Compound; Symmetry; System; Method; Remark; Result; measured
trigonal TiSSe; No. 156; isolated sheet, 2-layer; LDA; doubtful; work function φ 5.78 eV; -
Si5C; C2/m; neutral Si vacancy (site 4 of 5), 24-atom cell; RPBE; -; density of states N(E) averaged over approximately EF ± 0.4 eV 0.182 states/eV per atom; -
orthorhombic GaInO3; No. 33; -; HSE06@PBE; -; computed band-gap energy 2.89 eV; GaInO3 (β-Ga2O3 type, C2/m): band gap 3.3 eV (approximate)
monoclinic SnGe2STe2; No. 8; -; PBE; -; computed smallest valence-to-conduction band gap at the same k-point 0.603 eV; -
orthorhombic NbTaO5; No. 26; hafnium at the tantalum position (Hf_Ta), 1 in every 4 substituted; PBEsol; -; max. atomic spin moment ms 0.132 Bohr magnetons; -
InGa2Al2Sb5; R3m; (11-20) surface, 8.8 Å film; PBE+D3(BJ); doubtful: it includes the strain energy of another functional's geometry; E_surf 0.63 J m⁻²; -
orthorhombic Al2Sc3N5 (010) surface; No. 71; film thickness 6.6 Å; PBE; -; ionization potential 3.96 eV; -
L12 Zn3Nb; No. 221; -; PBEsol; -; lattice constant a 3.879 Å; a = 3.932 Å (Cu3Au type)